## rhombohedral bismuth telluride, La_Bi center, under the most favourable growth conditions for the dopant, Δμ_La = -4.02 eV and Δμ_Bi = 0 eV relative to the elemental phases
r²SCAN+rVV10 with HSE06 band edges results
remark: not checked against measurements
formation energy with Fermi level at valence band top (charge 0): 0.55 eV
formation energy with Fermi level in mid gap: 0.55 eV